DFT results

Cu7Al (Fm-3m) was studied in DFT-r2SCAN, where its avg. Bader charge (Cu) equals -0.23 e and its avg. Bader charge (Al) equals 1.61 e.

the silver bismuth indium sulfide AgBi2InS5 (No. 36) was studied in DFT-r2SCAN, where its avg. Bader charge (Ag) equals 0.43 e, its avg. Bader charge (Bi) equals 1.32 e, its avg. Bader charge (In) equals 1.42 e and its avg. Bader charge (S) equals -0.90 e.